monoclinic InGa5Al2P8 (Pm), neutral indium on the gallium site (site 4 of 5), 32-atom cell, from the pure elements | PET-OMAD-S (machine-learned potential) | defect formation energy: 0.6 eV
Si5GeSn4 (I-4m2), neutral Si vacancy (site 1 of 3), 30-atom cell, from the pure elements | DFT-HSE06 (remark: doubtful: it includes the strain energy of another functional's geometry) | defect formation energy: 2.3 eV
rhombohedral CdS (R3m), neutral sulfur-site vacancy (site 2 of 4), 32-atom cell, Cd-rich | DFT-HSE06 | defect formation energy: 1.5 eV
monoclinic InTeI (C2/m), neutral indium on the tellurium site, 36-atom cell, from the pure elements | r2SCAN+D3(BJ)-ATM (remark: doubtful: it includes the strain energy of another functional's geometry) | defect formation energy: 2.2 eV